Computed values

Al₃GaP₂As₂ (#2) by MS-B86bl (remark: doubtful: it includes the strain energy of another functional's geometry) -> energy of mixing from Ga2PAs and Al2PAs in the P21/m structure -5.815 meV/atom